DFT results

- gaseous TiCpMe3: PBE0-D3(BJ) shortest Ti-C distance (centre to ligand) 2.082 Å, longest Ti-C distance (centre to ligand) 2.377 Å, intrinsic atomic orbital charge on the central Ti 1.39 e, Bader charge on the central Ti 1.92 e
- gaseous Ti(MeCp)F3: PBE0-D3(BJ) shortest Ti-C distance (centre to ligand) 2.347 Å, longest Ti-C distance (centre to ligand) 2.388 Å, Ti-F distance (centre to ligand) 1.771 Å, intrinsic atomic orbital charge on the central Ti 1.65 e, Bader charge on the central Ti 2.29 e
- gaseous TiCpBr3: PBE0-D3(BJ) shortest Ti-C distance (centre to ligand) 2.334 Å, longest Ti-C distance (centre to ligand) 2.347 Å, Ti-Br distance (centre to ligand) 2.367 Å, intrinsic atomic orbital charge on the central Ti 1.10 e, Bader charge on the central Ti 1.88 e
- gaseous TiCpF3, name: (cyclopentadienyl)trifluorotitanium: ωB97X-D3(BJ) shortest Ti-C distance (center to ligand) 2.339 Å, longest Ti-C distance (center to ligand) 2.351 Å, Ti-F distance (center to ligand) 1.773 Å, smallest Cp-Ti-F angle 114 degrees, largest Cp-Ti-F angle 115 degrees, F-Ti-F angle 104 degrees